| Compound | Symmetry | Case | Theory | Remark | Formation energy [eV] |
|---|---|---|---|---|---|
| ScTi3 | Pmmn, No. 59 | neutral V_Ti center (site 1 of 2), 32-atom host supercell, Ti-rich regime | hybrid DFT (HSE06) | doubtful: it includes the strain energy of another functional's geometry | 2.57 |
| Ru2PtCuAl2 | Cmmm, No. 65 | neutral Ru_Cu center, supercell size: 24 atoms, reference: pure elements | r²SCAN+SOC | doubtful: it includes the strain energy of another functional's geometry | 0.54 |
| FeAl3Si2 | I4cm, No. 108 | neutral V_Al center (9-fold site), supercell size: 24 atoms, reference: pure elements | hybrid DFT (HSE06) | doubtful: it includes the strain energy of another functional's geometry | 1.27 |
| InGaSeTe | P3m1, No. 156 | neutral O_i center, supercell size: 36 atoms, reference: pure elements | HSE06+D3(BJ) | doubtful: it includes the strain energy of another functional's geometry | -1.91 |
| InGa3P2As2 | Pmm2, No. 25 | neutral V_As center (next to 4 Ga), supercell size: 32 atoms, reference: pure elements | DFT (r2SCAN) | - | 3.72 |
| Ti5TaIr2 | P-4m2, No. 115 | neutral Ir_Ti center (site 1 of 2), supercell size: 32 atoms, reference: pure elements | rev-vdW-DF2 | doubtful: it includes the strain energy of another functional's geometry | -1.05 |
| Ba2Cu4SnGe3 | P-4m2, No. 115 | neutral Cu_Ge center (4-fold site), supercell size: 30 atoms, reference: pure elements | DFT (r2SCAN) | - | 0.59 |
| Ti5In6 | Immm, No. 71 | neutral V_Ti center (site 3 of 3), 33-atom host supercell, Ti-rich regime | hybrid DFT (HSE06) | doubtful: it includes the strain energy of another functional's geometry | 1.76 |
| Zn3SbI3 | Pm, No. 6 | neutral Zn_i center, supercell size: 28 atoms, reference: pure elements | hybrid DFT (HSE06) | doubtful: it includes the strain energy of another functional's geometry | 1.73 |
| PdCuGaO4 | Imma | neutral Ga-on-Cu antisite, 28-atom cell, from the pure elements | DFT (PBEsol) | doubtful | -1.86 |
| SrAuBiSe3 | P21/m | neutral Sr-on-Bi antisite, 24-atom cell, from the pure elements | hybrid DFT (HSE06) | doubtful: it includes the strain energy of another functional's geometry | -3.00 |
| Nb2CuZn3 | P6_3/mmc, No. 194 | neutral V_Nb center, supercell size: 36 atoms, reference: pure elements | BEEF-vdW | doubtful: it includes the strain energy of another functional's geometry | 2.12 |
| ordered Sc3Ga0.25Al0.75 | P4/mmm, No. 123 | neutral V_Sc center (site 4 of 5), supercell size: 32 atoms, reference: pure elements | r²SCAN+SOC | - | 1.32 |
| Si5Ge4Sn | Cm | neutral Ge interstitial, 30-atom cell, from the pure elements | DFT (r2SCAN) | - | 4.12 |
| Ti4VO8 | C2/m, No. 12 | neutral Vac_O center (next to 2 Ti and 1 V), supercell size: 26 atoms, reference: pure elements | DFT (r2SCAN) | - | 5.43 |
| MgAl2Se4 | I-4 | neutral Al interstitial, 35-atom cell, from the pure elements | DFT-LDA | doubtful: it includes the strain energy of another functional's geometry | 2.78 |
| TiPtSe3Te | P3m1, No. 156 | neutral H_i center, supercell size: 24 atoms, reference: pure elements | HSE06+D3(BJ) | doubtful: it includes the strain energy of another functional's geometry | 0.83 |
| Ge4Si11C | Cm, No. 8 | neutral C_Si center (site 11 of 11), supercell size: 32 atoms, reference: pure elements | mBEEF | doubtful: it includes the strain energy of another functional's geometry | 1.42 |
| V2Mn3CoSi2 | R3m, No. 160 | neutral Vac_Mn center (site 1 of 3), supercell size: 32 atoms, reference: pure elements | DFT (PBEsol) | - | 1.65 |
| Mg2Rh5CoB2 | P4/mbm, No. 127 | neutral V_Co center, supercell size: 40 atoms, reference: pure elements | DFT (r2SCAN) | - | 1.29 |
| NaCuClI | P3m1, No. 156 | neutral Cl_I center, supercell size: 36 atoms, reference: pure elements | DFT (PBEsol) | - | -0.17 |
| BaSrZnAl | R3m, No. 160 | neutral O_i center, supercell size: 28 atoms, reference: pure elements | hybrid DFT (HSE06) | doubtful: it includes the strain energy of another functional's geometry | -4.73 |
| BaPdN | P42/mmc | neutral H interstitial, 24-atom cell, from the pure elements | mBEEF | doubtful: it includes the strain energy of another functional's geometry | 0.38 |
| Ni5SiSe2 | - | neutral Ni-on-Se antisite in a sheet, 32-atom cell, from the pure elements | DFT (PBEsol) | - | 3.22 |
| PdAg | P-6m2, No. 187 | neutral N_i center, 36-atom host supercell, Pd-rich regime | hybrid DFT (HSE06) | doubtful: it includes the strain energy of another functional's geometry | 2.28 |
| SrSn2Te3 | Pmc2_1, No. 26 | neutral Te_Sn center (6-fold site), supercell size: 24 atoms, reference: pure elements | DFT (PBEsol) | doubtful | 1.39 |
| AuTeSe | P2/c | neutral Au vacancy (4-fold site), 24-atom cell, from the pure elements | DFT-LDA | doubtful: it includes the strain energy of another functional's geometry | 1.24 |
| In8N7As | Pm, No. 6 | neutral V_In center (site 5 of 8), supercell size: 32 atoms, reference: pure elements | hybrid DFT (HSE06) | doubtful: it includes the strain energy of another functional's geometry | 4.65 |
| NaLi2Sb | Fm-3m, No. 225 | neutral Li_Sb center, supercell size: 32 atoms, reference: pure elements | optB86b-vdW | doubtful: it includes the strain energy of another functional's geometry | 3.59 |
| Ti3VGe4Si4 | C2 | neutral H interstitial, 36-atom cell, from the pure elements | r²SCAN+SOC | doubtful: it includes the strain energy of another functional's geometry | 0.63 |
| Ag12Zn3Sn | P4/mmm | neutral Ar interstitial, 32-atom cell, from the pure elements | SG4 | doubtful: it includes the strain energy of another functional's geometry | 5.27 |
| ordered Si0.5Ge0.3Sn0.2 | Imm2, No. 44 | neutral V_Si center (site 1 of 5), supercell size: 30 atoms, reference: pure elements | DFT-LDA | doubtful: it includes the strain energy of another functional's geometry | 1.87 |